At the GGA-PBEsol level, Sn2GeSi (P-4m2) (-0.5% biaxial strain in the (001) plane) shows a strain energy per atom of 0.466 meV atom⁻¹ and a direction-averaged in-plane stress σip (positive for tension) of -0.464 GPa.
According to r²SCAN, Ba2HfS4 (I4/mmm) (-2.25% biaxial strain in (001), no Poisson relaxation) has a strain energy per atom of 14.70 meV atom⁻¹ and a direction-averaged in-plane stress σip (positive for tension) of -4.034 GPa.
According to r²SCAN, KNa2PO3S (Cm) (-0.5% biaxial strain in the (001) plane) has a strain energy per atom of 0.140 meV atom⁻¹ and a direction-averaged in-plane stress σip (positive for tension) of -0.281 GPa.
At the r²SCAN level, Mg2CdZn2S5 (I-4m2) ((001) plane strained biaxially by +1.5%) shows a strain energy per atom of 2.018 meV atom⁻¹ and a direction-averaged in-plane stress σip (positive for tension) of 0.968 GPa.
At the r²SCAN level, TeS (P1) (-2% biaxial strain in the (001) plane) (remark: doubtful: it relaxed to a cell whose proportions differ from the given one's by over 8%) shows a strain energy per atom of 1.256 meV atom⁻¹ and a direction-averaged in-plane stress σip (positive for tension) of -0.354 GPa.
At the r2SCAN+D3(BJ) level, CsHO (Cmc2_1) (+3% biaxial strain in (001), no Poisson relaxation) shows a strain energy per atom of 4.823 meV atom⁻¹ and a direction-averaged in-plane stress σip (positive for tension) of 1.291 GPa.
According to r²SCAN, fergusonite lutetium tantalate (C2/c) (ε = -1.5% along [001], all other strain components zero) has a strain energy per atom of 3.107 meV atom⁻¹ and a stress along the uniaxial loading direction (positive for tension) of -5.697 GPa.
According to r²SCAN, wurtzite zinc oxide (P6_3mc) (+2% axial strain in the [11-20] direction) has a strain energy per atom of 1.713 meV atom⁻¹ and a stress along the uniaxial loading direction (positive for tension) of 2.334 GPa.